Task: estimate the AM05 result for Ti substituting for Y in ThSi2-type YSi2 (space group I41/amd) (1 in 10) (remark: doubtful: it includes the strain energy of another functional's geometry).
Answer: substitution energy 1.80 eV

Task: estimate the LDA result for a C dopant on a Se site in stannite Cu2CdSnSe4 (space group I-42m) (1-in-16 replacement) (remark: doubtful: it includes the strain energy of another functional's geometry).
Answer: substitution energy 4.21 eV

Q: What does r²SCAN+SOC give for the Hf3Ti3Ge2Si(10-10) surface (space group P-62m) (6.0 Å thin film)?
A: The calculated band-gap energy is 0.00 eV.

Task: estimate the r²SCAN+D3(BJ)-ATM result for the ordered Rb0.4Na0.6Br(0 1 0) surface (space group C2/m) (8.9 Å thin film).
Answer: E_surf 0.32 J m-2

Task: estimate the PET-OMat-S (machine-learned potential) result for a Br dopant on a Te site in Zr6RuTe2 (space group P31m) (1-in-6 replacement).
Answer: substitution energy 1.33 eV

Q: What does GGA-PBEsol give for ordered PdSnTe2.5Se1.5 (space group P1)?
A: The volume per atom is 26.2 Å³/atom.

Task: estimate the HSE06+D3 result for a two-dimensional (2D) nanosheet of YBiO2I2 (space group P4mm) (thickness of 3 layers) (remark: doubtful).
Answer: ionization potential 6.79 eV

Task: estimate the GGA-PBEsol result for the ordered Mg0.25Zn0.75S(0 1 0) surface (space group Cm) (9.6 Å thin film).
Answer: ionization potential 6.18 eV

Q: What does GGA-PBEsol give for CsGdCdSe3 (space group Cmcm)?
A: The largest local magnetic moment (spin contribution) is 6.921 μB.

Q: What does PET-OMAD-S (machine-learned potential) give for Mg2PdSn2 (space group I4_1/amd)?
A: The shear modulus (VRH average) is 20.41 GPa, the E_VRH is 55.23 GPa, the C11 is 103.3 GPa, the C12 is 39.49 GPa, the C13 is 53.36 GPa and the C33 is 69.44 GPa.

Q: What does HSE give for the Sc3Rh2Ag(1 1 0) surface (space group P4/mmm) (4.5 Å thin film)?
A: The electron work function is 3.52 eV.

Q: What does HSEsol+SOC give for the NbW2Mo(1 1 0) surface (space group Fm-3m) (9.0 Å thin film)?
A: The calculated band-gap energy is 0.00 eV.